Simulation summary

cubic BrK₂O₆Y in #225, keeping the K₂YO₆I lattice; r²SCAN+D3(BJ)-ATM (remark: without LO-TO splitting); highest optical phonon frequency at Γ: 670 1/cm
rhombohedral In₃O₂ in #166; HSE06; density of states within about 0.2 eV of the Fermi energy: 0.308 states/eV per atom
15R-CSi in #160, +0.8% biaxial strain parallel to (112̄0); MACE-MPA-0 (machine-learned potential); strain-induced change in total energy: 2.156 meV/atom; average in-plane normal stress (+ tensile, − compressive): 4.044 GPa
hexagonal Al₃Pd₂Y in #191, -1.5% biaxial strain parallel to (101̄0); r²SCAN+SOC; density of states within about 0.2 eV of the Fermi energy: 0.394 states/eV per atom; strain-induced change in total energy: 6.563 meV/atom; average in-plane normal stress (+ tensile, − compressive): -3.991 GPa
TaWNiCu in Pmmm; HSE12; mean atomic volume: 13.9 Å³ per atom
hexagonal Al₃CuSi₂Y₃ in #189; r2SCAN; calculated density: 4.498 g/cc; nearest-neighbor distance averaged over all atoms: 2.712 Å; a-axis length: 6.923 Å; unit-cell parameter c: 4.157 Å; average nearest-neighbor distance at the 9-coordinate Si site: 2.875 Å
W2NiAl3 in R-3m, -4.5% uniaxial strain along [0001], other dimensions held; PBEsol (remark: without LO-TO splitting); highest optical phonon frequency at Γ: 615 1/cm
PbMg3TeSSe2 in Cm; HSE06; calculated energy band gap: 2.50 eV
monoclinic AsFeS₄ in #12; rVV10 (remark: not the ground state); density of states within about 0.2 eV of the Fermi energy: 0.359 states/eV per atom; spin polarization ratio near the Fermi energy: -80.47 %; polycrystalline shear modulus in the Voigt-Reuss-Hill approximation: 26.20 GPa; polycrystalline Young's modulus (Hill): 65.82 GPa; maximum local spin moment: 1.026 μB; Poisson's ratio from the Hill-averaged bulk and shear moduli: 0.256
ZnSnTeO6 in P312, on the lattice of CdSnTeO6; HSE06; calculated Eg^dir: 3.068 eV
orthorhombic AuPtTi₂ in #65; r2SCAN; bulk resistivity at room temperature: 22.5 μΩ-cm
tetragonal CuInMgS₄Zn in #82, [001], [110] shear strain component = +2.25%; PBEsol (remark: doubtful); direction-averaged optical dielectric constant: 7.014; orientationally averaged refractive index in the long-wavelength limit: 2.648
marcasite-type N₂Ru, P = 6 GPa; r²SCAN-L; density of states within about 0.2 eV of the Fermi energy: 0.375 states/eV per atom
La2BiO2 in I4/mmm; WC; density of states within about 0.2 eV of the Fermi energy: 0.162 states/eV per atom
tetragonal PdTi₄ in #139; PBEsol; density of states within about 0.2 eV of the Fermi energy: 1.363 states/eV per atom; orientationally averaged unscreened plasma frequency: 4.315 eV; bare in-plane plasma frequency ωp,ab: 4.788 eV; Drude plasma frequency for light polarized along c: 3.163 eV; direction-averaged resistivity scaling figure of merit (ρ0λ): 7.823 10⁻¹⁶ Ω m²; ab-plane ρ × λ: 6.405 10⁻¹⁶ Ω m²
Mg2CdTeO6 in R3; PBEsol; CBM effective mass: 0.32 mₑ